First-principles data

formula	system	functional	remark	result
bare TiN(100)	reaction [C6H13BO2]* + Ru(tmm)(CO)3 → [C6H13BO2]Ru(tmm)(CO)2* + CO (Ru(tmm)(CO)3 = tricarbonyl(trimethylenemethane)ruthenium) at a full inhibitor layer of pinacolborane (bound by HBpin → HBpin*; 2.2 per nm²), 1.78 nm² cell	optB88-vdW//r²SCAN+rVV10	not checked against measurements; a structure isn't fully relaxed; from a constrained structure, not a true saddle; other bonds change too	transition-state energy relative to the separated reactants 3.37 eV; barrier height measured from the adsorbed state 3.88 eV
amorphous Al$_2$O$_3$ with 7.2 OH per 100 Å² of surface	reaction O-H* + SiMe2Cl2 → O-SiMe2Cl* + HCl (SiMe2Cl2 = dichlorodimethylsilane), supercell area of 1.11 nm²	ωB97M-V//r²SCAN+rVV10	r2SCAN+rVV10 missed its lab check on barriers; a lower path may exist; an adduct forms first, over the path's highest saddle; one patch of a glass that a learned potential made; the slab has a lower form	transition-state energy (relative to the separated reactants, after an earlier step) -0.95 eV; transition-state energy of an earlier step on adsorption (relative to the separated reactants) -0.30 eV
bare Cu(111)	reaction [C6H5O]* + HfCl4 → Cl* + [C6H5O]HfCl3 at a full inhibitor layer of phenol (bound by phenol → C6H5O* + ½ H2; 4.7 per nm²), 1.48 nm² cell	r²SCAN+rVV10	not checked against measurements; a lower path may exist; from a constrained structure, not a true saddle; the top may be a constrained point on the way into the layer	transition-state energy relative to the separated reactants 0.56 eV
amorphous SiO$_2$ with 4.1 OH per 100 Å² of surface	reaction O-H* + HfCl4 → O-HfCl3* + HCl at a full inhibitor layer of (tert-butyl)(dimethylamino)dimethylsilane (bound by SiMe2(tBu)(NMe2) + H* → SiC6H15* + C2H7N; 2.1 per nm²), less one molecule per cell,, supercell area of 1.45 nm²	ωB97M-V//r²SCAN+rVV10	not checked against measurements; one patch of a glass that a learned potential made; the slab has a lower form	transition-state energy relative to the separated reactants -0.69 eV; barrier height measured from the adsorbed state 0.63 eV; change in transition-state energy due to the inhibitor (inhibited − uninhibited, most favorable site on each) 0.03 eV; reaction energy from the separated reactants to the adsorbed products -0.92 eV; ΔE, separated reactants → separated products -0.61 eV
bare Mo(110)	reaction Mo(CO)6 → Mo(CO)5* + CO* at a full inhibitor layer of 3-hexyne (bound by hexyne → C6H9* + ½ H2; 3.3 per nm²), less one molecule per cell,, 1.54 nm² cell	rev-vdW-DF2//r²SCAN+rVV10	not checked against measurements; from a constrained structure, not a true saddle; other bonds change too; the inhibitors move aside, over an unknown barrier; the top may be a constrained point on the way into the layer	transition-state energy relative to the separated reactants -0.09 eV; change in transition-state energy due to the inhibitor (inhibited − uninhibited, most favorable site on each) 4.53 eV
clean ruthenium (0001) surface	reaction Ru(acac)3 → C15H20O6Ru* + H* (by C-H scission; Ru(acac)3 = tris(acetylacetonato)ruthenium) at a full inhibitor layer of acetic acid (bound by AcOH → C2H3O2* + ½ H2; 7.6 per nm²), less one molecule per cell,, supercell area of 1.57 nm²	rev-vdW-DF2//r²SCAN+rVV10	not checked against measurements	transition-state energy relative to the separated reactants 0.58 eV; barrier height measured from the adsorbed state 1.51 eV; change in transition-state energy due to the inhibitor (inhibited − uninhibited, most favorable site on each) 3.47 eV; reaction energy from the separated reactants to the adsorbed products 0.16 eV
amorphous HfO$_2$ with 6.7 OH per 100 Å² of surface	reaction O-H* + HfCl4 → O-HfCl3* + HCl at a full inhibitor layer of benzoic acid (bound by PhCOOH + OH* → C7H5O2* + H2O; 5.0 per nm²), supercell area of 1.19 nm²	HSE06-D3(BJ)//r²SCAN+rVV10	not checked against measurements; from a constrained structure, not a true saddle; one patch of a glass that a learned potential made	transition-state energy relative to the separated reactants 3.58 eV; barrier height measured from the adsorbed state 4.12 eV; change in transition-state energy due to the inhibitor (inhibited − uninhibited, most favorable site on each) 5.34 eV
bare W(110)	reaction [C4H9S]* + Ta(NMe2)5 → NMe2* + [C4H9S]Ta(NMe2)4 (Ta(NMe2)5 = pentakis(dimethylamido)tantalum) at a full inhibitor layer of butanethiol (bound by BuSH → C4H9S* + ½ H2; 6.1 per nm²), 1.48 nm² cell	rev-vdW-DF2//r²SCAN+rVV10	not checked against measurements; a surface atom is drawn up, over an unknown barrier; an inhibitor lifts off the surface, over an unknown barrier; from a constrained structure, not a true saddle	transition-state energy relative to the separated reactants 9.93 eV; barrier height measured from the adsorbed state 10.40 eV
a-MoO$_3$ with 4.1 OH/nm² (Mo native oxide model)	reaction Ru(tmm)(CO)3 → Ru(tmm)(CO)2* + CO (Ru(tmm)(CO)3 = tricarbonyl(trimethylenemethane)ruthenium) at a full inhibitor layer of ethanol (bound by EtOH + OH* → C2H5O* + H2O; 3.4 per nm²), supercell area of 1.46 nm²	optB88-vdW//r²SCAN+rVV10	not checked against measurements; from a constrained structure, not a true saddle; one patch of a glass that a learned potential made	transition-state energy relative to the separated reactants 0.79 eV; barrier height measured from the adsorbed state 1.73 eV; change in transition-state energy due to the inhibitor (inhibited − uninhibited, most favorable site on each) 0.30 eV
a-WO$_3$:OH (4.1 nm⁻², W native-oxide model) after MoOCl$_4$ chemisorption, O-H* + MoOCl$_4$ → O-MoOCl$_3$* + HCl	reaction MoOCl3* + H2 → MoHCl3(OH)*, supercell area of 1.46 nm²	r²SCAN+rVV10	not checked against measurements; one patch of a glass that a learned potential made; the precursor's own reaction is doubtful	transition-state energy relative to the separated reactants 1.99 eV; reaction energy from the separated reactants to the adsorbed products 0.57 eV
clean (100) surface of TiC	reaction Ru(tmm)(CO)3 → C7H5O3Ru* + H* (by C-H scission; Ru(tmm)(CO)3 = tricarbonyl(trimethylenemethane)ruthenium), supercell area of 1.21 nm²	rev-vdW-DF2//r²SCAN+rVV10	r2SCAN+rVV10 missed its lab check on barriers	transition-state energy relative to the separated reactants 0.11 eV
amorphous Si$_3$N$_4$ surface with 4.3 NH$_2$ nm⁻² and 4.3 NH nm⁻²	reaction [C9H21NO3Si]H* + HfCl4 → [C9H21NO3Si]HfCl3* + HCl at a full inhibitor layer of (3-aminopropyl)triethoxysilane (bound by APTES → SiC9H22NO3* + H*; 1.7 per nm²), supercell area of 1.16 nm²	rev-vdW-DF2//r²SCAN+rVV10	not checked against measurements; from a constrained structure, not a true saddle; its edge-sharing tetrahedra may be unusually reactive; one patch of a glass that a learned potential made; the products lie above the transition state; the reference layer relaxed to a lower form; the slab has a lower form	transition-state energy relative to the separated reactants -0.01 eV
bare Co(0001)	reaction Ru(tmm)(CO)3 → Ru(tmm)(CO)2* + CO* (Ru(tmm)(CO)3 = tricarbonyl(trimethylenemethane)ruthenium) at a full inhibitor layer of butanal (bound by butanal → C4H7O* + ½ H2; 6.1 per nm²), less one molecule per cell,, 1.47 nm² cell	r²SCAN+rVV10	not checked against measurements; from a constrained structure, not a true saddle; the inhibitors move aside, over an unknown barrier; the reference layer relaxed to a lower form; the top may be a constrained point on the way into the layer	transition-state energy relative to the separated reactants 1.84 eV; change in transition-state energy due to the inhibitor (inhibited − uninhibited, most favorable site on each) 4.52 eV
Si0.5Ge0.5(100), with OH on each dimer's Si and H on its Ge, on alternate sides of the row	reaction MoO2Cl2 → MoO2Cl* + Cl* (opening one of the surface's Si-Ge bonds), 1.22 nm² cell	r²SCAN+rVV10	this method missed its lab check on barriers; one random arrangement of the alloy; other bonds change too	transition-state energy relative to the separated reactants -0.12 eV; highest energy barrier from a minimum lying on the path itself 0.97 eV
amorphous InGaZnO4 with 6.9 OH per nm²	reaction O-H* + MoOCl4 → O-MoOCl3* + HCl, 1.16 nm² cell	r²SCAN+rVV10	this method missed its lab check on barriers; a higher saddle may lie on the way; an unconfirmed saddle; one patch of a glass that a learned potential made; the slab has a lower form	transition-state energy relative to the separated reactants -0.88 eV
disordered RuO2 layer on Ru(0001), with 3.8 OH per nm² (a model of ruthenium's native oxide)	reaction Ru(EtCp)2 → C14H17Ru* + H* (by C-H scission; Ru(EtCp)2 = bis(ethylcyclopentadienyl)ruthenium) at a full inhibitor layer of bis(dimethylamino)dimethylsilane (bound by SiMe2(NMe2)2 + H* → SiC4H12N* + C2H7N; 1.9 per nm²), 1.57 nm² cell	rev-vdW-DF2//r²SCAN+rVV10	not checked against measurements; an unconfirmed saddle; its electronic state is in doubt; one patch of a glass that a learned potential made	transition-state energy relative to the separated reactants 2.63 eV; barrier height measured from the adsorbed state 3.30 eV; change in transition-state energy due to the inhibitor (inhibited − uninhibited, most favorable site on each) 2.82 eV